DFT results

Crystal & System & Method & Remark & Infrared intensity I⊥ (per cell, field perpendicular to the surface plane) [km/mol] \\
\hline
clean Si(111)-2×2 with adatoms & band of the twist of SiH2 bonded to C and Si (mixed with the rock of CH3 bonded to Si; one mode per cell) at the reacting site after the step SiH3CH3(g) → SiH2CH3* + H* (at an adatom and the nearest rest atom (bare Si and bare Si)), 1.5 nm² surface cell & r2SCAN+rVV10 & not checked against measurements; this method's intensities are noisy on Si and Ge, and weak ones by twofold or more; the product may have lower forms & 0.0 \\